Calculated properties

r2SCAN meta-GGA run on monoclinic Mn3Fe3Sn2 in Pm (remark: doubtful: it includes the strain energy of another functional's geometry) finished: formation energy per atom = 0.15 eV atom⁻¹
mBEEF run on tetragonal MgY4Te5 in I4/m (remark: doubtful: it includes the strain energy of another functional's geometry) finished: formation energy per atom = -1.30 eV atom⁻¹
r2SCAN meta-GGA run on tetragonal CoCu8 in I4/mmm (remark: doubtful: it includes the strain energy of another functional's geometry) finished: formation energy per atom = 0.06 eV atom⁻¹
SCAN+rVV10 run on orthorhombic Mg2Sc4Sn3Si in Amm2 (remark: doubtful: it includes the strain energy of another functional's geometry) finished: formation energy per atom = -0.63 eV atom⁻¹
r2SCAN meta-GGA run on cubic Ca4Ag16BiSb3 in P-43m finished: formation energy per atom = -0.23 eV atom⁻¹
MACE-MPA-0 (machine-learned potential) run on monoclinic Y3Cu4Zn2 in C2/m finished: formation energy per atom = -0.30 eV atom⁻¹
r²SCAN+D3(BJ) run on tetragonal InGa7 in I4/mmm finished: formation energy per atom = 0.14 eV atom⁻¹
PBEsol+D3(BJ) run on orthorhombic SrAu2SnS4 in I222 (remark: doubtful: it includes the strain energy of another functional's geometry) finished: formation energy per atom = -0.74 eV atom⁻¹
r2SCAN meta-GGA run on rhombohedral MgPbS2 in R-3m finished: formation energy per atom = -1.13 eV atom⁻¹
r2SCAN meta-GGA run on orthorhombic Ta3WRu2 in Imma finished: formation energy per atom = -0.35 eV atom⁻¹
DFT (PBEsol) run on cubic TiAl3Ir4Co16 in P-43m finished: formation energy per atom = -0.11 eV atom⁻¹
MACE-MPA-0 (machine-learned potential) run on orthorhombic Cr4FeIr4 in Imm2 finished: formation energy per atom = -0.06 eV atom⁻¹
MACE-MPA-0 (machine-learned potential) run on orthorhombic GaTaO4 in Pbcn finished: formation energy per atom = -2.58 eV atom⁻¹
DFT (PBEsol) run on tetragonal CuAgB2Se4 in I-4 finished: formation energy per atom = -0.08 eV atom⁻¹
r²SCAN+D3(BJ)+SOC run on monoclinic NbI5 in P21/c (remark: doubtful: it includes the strain energy of another functional's geometry) finished: formation energy per atom = -0.81 eV atom⁻¹ [expt.: NbI5 (phase not stated): formation enthalpy = -270.3 kJ/mol (298 K)]
BEEF-vdW run on orthorhombic TiIn2 in Cmmm (remark: doubtful: it includes the strain energy of another functional's geometry) finished: formation energy per atom = -0.01 eV atom⁻¹
r²SCAN+SOC run on orthorhombic LaCN2F in Cmcm (remark: doubtful: it includes the strain energy of another functional's geometry) finished: formation energy per atom = -1.92 eV atom⁻¹
r²SCAN+D3(BJ) run on HfZr2S3Te3 in P1, sheet, 1 layer (remark: doubtful: it includes the strain energy of another functional's geometry) finished: formation energy per atom = -1.35 eV atom⁻¹
r2SCAN meta-GGA run on LaPdNiSb2 in P4/nmm finished: formation energy per atom = -0.88 eV atom⁻¹
r2SCAN meta-GGA run on triclinic CsLiCdO2 in P-1 finished: formation energy per atom = -1.47 eV atom⁻¹
rev-vdW-DF2 run on orthorhombic Mg3Ga2Al in Ibam (remark: doubtful: it includes the strain energy of another functional's geometry) finished: formation energy per atom = -0.12 eV atom⁻¹
r2SCAN meta-GGA run on hexagonal Na2CO3 in P63/mmc finished: formation energy per atom = -1.87 eV atom⁻¹ [expt.: Na2CO3 (C2/m): formation enthalpy = -1130.7 kJ/mol (298.15 K)]
DFT (PBEsol) run on ScZrRuIn in P4mm finished: formation energy per atom = -0.54 eV atom⁻¹
DFT (PBEsol) run on monoclinic Zn3Mo2O9 in P21/m finished: formation energy per atom = -1.78 eV atom⁻¹
r2SCAN meta-GGA run on tetragonal Na2AgCl3 in I4/mmm finished: formation energy per atom = -1.60 eV atom⁻¹
r2SCAN meta-GGA run on monoclinic LaSc2Rh9 in C2/m (remark: doubtful: it includes the strain energy of another functional's geometry) finished: formation energy per atom = -0.56 eV atom⁻¹
r2SCAN meta-GGA run on monoclinic AgCuGeSe3 in Cc finished: formation energy per atom = -0.26 eV atom⁻¹
SevenNet-l3i5 (machine-learned potential) run on monoclinic Sb4As2S3 in C2/m (remark: doubtful: it relaxed to a cell whose proportions differ from the given one's by over 8%) finished: formation energy per atom = -0.11 eV atom⁻¹
DFT (PBEsol) run on triclinic Ba2IrBiO6 in P-1 finished: formation energy per atom = -1.80 eV atom⁻¹
r2SCAN meta-GGA run on hexagonal Ti12Al3CdP2 in P-6 finished: formation energy per atom = -0.54 eV atom⁻¹
DFT (PBEsol) run on rhombohedral SnGe8C in R3m finished: formation energy per atom = 0.32 eV atom⁻¹
MACE-MPA-0 (machine-learned potential) run on monoclinic VCl3 in C2/m, two-dimensional crystal, 1-layer (remark: doubtful: it includes the strain energy of another functional's geometry) finished: formation energy per atom = -1.36 eV atom⁻¹